{"formula": "RhAl8", "sg": "I4/mmm", "case": "(101) surface, 10.7 Å film", "xc": "DFT (PBEsol)", "WF [eV]": 4.21}
{"formula": "beta-cristobalite silicon dioxide", "sg": "I-42d, #122", "case": "Cr_Si, 1-in-16 replacement", "xc": "r2SCANh", "theoretical largest spacing between adjacent energy levels near the Fermi level [eV]": 3.546, "theoretical gap between the highest occupied and lowest unoccupied levels [eV]": 3.546, "M_tot per cell [μ_B]": 2, "maximum site-projected spin moment [μ_B]": 1.826, "expt.": "undoped SiO2 (quartz, P3121): band gap 9.0 eV (approximate)"}
{"formula": "Ni4Al", "sg": "C2/m, #12", "case": "Sn_Al, 1-in-6 replacement", "xc": "DFT (PBEsol)", "substitution energy [eV]": 1.04}
{"formula": "SrAgAl6", "sg": "P4/mmm, #123", "xc": "PET-OMAD-S (machine-learned potential)", "volume [A^3/atom]": 20.5}
{"formula": "Mg2NiCu3", "sg": "R-3m, #166", "case": "neutral V_Cu, supercell size: 24 atoms", "xc": "DFT-LDA", "electronic density of states near the Fermi level (within about 0.4 eV) [states/eV per atom]": 0.416}
{"formula": "ordered TiMoS3.5Te0.5", "sg": "P3m1, #156", "case": "In_Ti (3-fold site), 1-in-8 replacement", "xc": "rVV10", "electronic density of states near the Fermi level (within about 0.4 eV) [states/eV per atom]": 0.337, "spin polarization ratio near the Fermi energy [%]": 3.74, "M_tot per cell [μ_B]": 1.262, "maximum site-projected spin moment [μ_B]": 0.253}
{"formula": "Nb5Ru3", "sg": "P4/mmm", "case": "(110) surface, 6.7 Å film", "xc": "DFT (PBEsol)", "WF [eV]": 4.39}
{"formula": "Ni8P", "sg": "I4/mmm", "xc": "PET-OMat-S (machine-learned potential)", "C44 [GPa]": 97.94, "Poisson's ratio (Voigt–Reuss–Hill average)": 0.367, "longitudinal wave speed cL in a polycrystal [km/s]": 5.715, "polycrystalline transverse sound velocity [km/s]": 2.622, "Debye temperature from elastic constants [K]": 399.9}